Computed values

| Formula | Symmetry | Case | Theory | Remark | Result |
|---|---|---|---|---|---|
| Ba₄SiGeO₈ | Pmn2₁, No. 31 | P = 8 GPa | HSE06 hybrid DFT | - | longest center-to-vertex distance in the Ge coordination polyhedron 1.749 Å; volume strain εV -8.768 % |
| SrLa₂ZnO₅ | I4/mcm, No. 140 | - | PBEsol+D3(BJ) | - | orientationally averaged effective hole mass (harmonic average) 1.006 m₀ |
| BeZnI4 | I222 | - | TASK | doubtful | orientationally averaged effective hole mass (harmonic average) 1.070 m₀ |
| Ga₂InAsS₃ | Cm, No. 8 | - | TPSSh | - | calculated minimum direct band gap 1.456 eV |
| MgYNO | Pmc2₁, No. 26 | - | r2SCAN meta-GGA | - | static relative permittivity 13.3 |
| SrPtO₃ | P6₃22, No. 182 | - | DFT (PBEsol) | - | elastic stiffness coefficient c33 304.4 GPa; elastic stiffness coefficient c44 45.70 GPa; highest phonon frequency at q = 0 for the cell used in the calculation 624.1 cm^-1; Voigt-Reuss-Hill Poisson ratio ν_VRH 0.312; polycrystalline longitudinal elastic wave velocity vl 4.623 km s⁻¹; transverse elastic wave velocity in the polycrystal 2.417 km s⁻¹ |
| CoGa2 | P4/mmm | - | r2SCAN meta-GGA | - | D(E) averaged from about 0.4 eV below to about 0.4 eV above EF 0.486 states/eV per atom; Drude ħω_p (rms average over x, y and z) 5.904 eV; intraband plasma frequency ωp (E ∥ ab) 6.392 eV; Drude plasma energy ħω_p along the c axis 4.780 eV; (ρλ)_avg over directions 9.465 10⁻¹⁶ Ω m²; basal-plane resistivity scaling figure of merit (ρ0λ) 7.837 10⁻¹⁶ Ω m² |
| SrScAgSe3 | Cmcm | - | r²SCAN+D3(BJ)-ATM | - | V/N 23.7 Å³/atom |
| Sr₂CdSb₂ | Cmc2₁, No. 36 | under uniaxial strain of -1% in the [001] direction | HSE06 hybrid DFT | without LO-TO splitting | ω_max(Γ) 154 cm^-1 |
| Ni₂AuZn₃ | P4/mmm, No. 123 | - | HSE06 hybrid DFT | without LO-TO splitting | ω_max(Γ) 240 cm^-1 |
| NaAuTe | P6₃mc, No. 186 | - | DFT (PBEsol) | - | ΔEf -0.48 eV per atom |
| Sr6PbO8 | Fm-3m | - | MACE-MPA-0 (machine-learned potential) | - | polycrystalline longitudinal elastic wave velocity vl 5.162 km s⁻¹; transverse elastic wave velocity in the polycrystal 3.007 km s⁻¹; Debye temperature from elastic wave velocities 377.9 K |
| K₂TlVSe₄ | I4̄2m, No. 121 | under uniaxial strain of -2% in the [001] direction | r2SCAN meta-GGA | - | lowest Γ-point phonon frequency excluding acoustic modes (imaginary reported as negative) 40.44 cm^-1 |
| ZrMoZn₄ | F4̄3m, No. 216 | (111) in-plane biaxial strain of +0.5% | rMS-RPBEl | - | D(E) averaged from about 0.2 eV below to about 0.2 eV above EF 0.456 states/eV per atom; strain energy per atom 0.200 meV/atom; half-trace of the in-plane stress tensor (compression negative) 1.303 GPa |
| Ta₇Pt | I4/mmm, No. 139 | - | DFT (PBEsol) | - | lowest Γ-point phonon frequency excluding acoustic modes (imaginary reported as negative) 105.1 cm^-1 |
| CaYCdAg | F4̄3m, No. 216 | - | HSE06 hybrid DFT | - | bulk modulus B 47 GPa |